compound & symmetry & functional & atomic volume [Å3/atom] \\
\hline
MgAu5 & Cmmm & r²SCAN & 17.4 \\
InTaSe2 & P-6m2 & r²SCAN & 23.1 \\
rhombohedral KNaMg2H3F3 & R-3m & r2SCAN+rVV10 & 12.0 \\
monoclinic BePO2N & Cc & r2SCAN+rVV10 & 10.1 \\
triclinic HfClF3 & P-1 & rev-vdW-DF2 & 17.2 \\
hexagonal SrPd3Ga2 & P6/mmm & GGA-PBEsol & 18.1 \\
orthorhombic Li2MgF4 & Cmmm & r2SCAN+U & 10.1 \\
orthorhombic ZnAlSbSe & Pmn2_1 & r2SCAN+rVV10 & 25.7 \\
rhombohedral Li2Ca3Al7 & R-3m & GGA-PBEsol & 19.9 \\
rhombohedral CaGeH & R-3m & r²SCAN & 18.2 \\
PbCr2S4 & P2/m & r2SCAN+rVV10 & 20.9 \\
rhombohedral BaZrCl6 & R-3 & r2SCAN+rVV10 & 29.6 \\